Simulation summary

PET-MAD-S 1.6 (machine-learned potential) predicts that HfZr₂WI₁₂ [R3̄m, rhombohedral] has a cell volume per atom of 46 Å3/atom.